DFT results

Compound; System; Functional; Remark; Axial component of the ⁴⁷Ti hyperfine tensor, (A∥ − a_iso)/2 [MHz]
baddeleyite (zirconia); pair made of substitutional hafnium on the zirconium site and substitutional titanium on the zirconium site, charge -2, spin 1, about C1 symmetry, nucleus: Ti with 7 O at 2.15 to 2.34 Å, part of the defect and with the most spin; DD-PBE0 on HSE06 geometries; "transition-metal guests' couplings missed their lab check; the orbital term is left out, and may be large"; -2.91